First-principles data

We ran DFT (PBEsol) on a nanosheet of AlGa5Se5S (remark: doubtful: the cell and its end members may not have kept one structure) and found that its energy of mixing from Al6Se5S and Ga6Se5S as such sheets is -6.139 meV/atom.